Simulation summary

When H2O coadsorbed with EtCp on Ru(10-15) (EtCp preadsorbed at 1.8 nm⁻²) (A = 1.69 nm²) is calculated with rev-vdW-DF2 (remark: this method missed its lab check on clean surfaces; the clean surface's cell may differ in width), the change in E_ads with respect to the pristine surface (positive = less strongly bound) is 0.13 eV.
When N2H4 adsorbed on Rh(211) precovered with 1.7 hfac per nm² (1.78 nm² cell, hfac: hexafluoroacetylacetonate) is calculated with optB88-vdW//rev-vdW-DF2 (remark: the same calculation in rev-vdW-DF2 missed its lab check on clean surfaces; the layer rearranges into a higher form than its reference, and a lower one may exist; the layer has a lower arrangement that the search missed; the search may have missed a lower arrangement of the layer; the clean surface's cell may differ in width), the change in E_ads with respect to the pristine surface (positive = less strongly bound) is -0.66 eV.
When HI adsorbed on the H-precovered Al-terminated θ-CuAl2(001) surface (19.2 H atoms/nm²) (A = 1.46 nm²) is calculated with rev-vdW-DF2 (remark: this method missed its lab check on clean surfaces; the surface itself rearranges; an adsorbed state may be short-lived), the change in E_ads with respect to the pristine surface (positive = less strongly bound) is 0.13 eV.
When atomic H on Si-terminated tetragonal MoSi2(112) with 4.8 H per nm² preadsorbed (A = 1.65 nm²) is calculated with RPBE//rev-vdW-DF2 (remark: the same calculation in rev-vdW-DF2 missed its lab check on clean surfaces; the clean surface's cell may differ in width), the change in E_ads with respect to the pristine surface (positive = less strongly bound) is 0.32 eV.